First-principles data

zinc-blende GaAs [F-43m], O on As's site next to Si on As's site, charge 0, Cs symmetry, local vibrational mode: the 4th highest of 6; r2SCAN; proportion of the vibrational mode's kinetic energy localised on the oxygen of the defect: 0.92; mode KE fraction on one Ga at 2.03 Å from defect O (higher of 2 values): 0.02; squared amplitude of the normalised mass-weighted eigenvector on a Ga atom 2.03 Å from the defect O, smaller of 2 such values: 0.02; angle of the mode eigenvector to a ⟨110⟩ axis at the defect's oxygen atom: 1 degrees
C [Fd-3m], Mg on C's site next to N on C's site, charge 0, spin 1/2, about Cs symmetry, nucleus: C with 3 C at 1.48 to 1.49 Å and 1 Mg at 1.87 Å, with the most spin; r2SCAN on HSE06 geometries (remark: in a test radical the isotropic part was over 25% off the all-electron value); ¹³C Fermi contact term a: 85.9 MHz; b(¹³C) (where A∥ = a + 2b): 55.9 MHz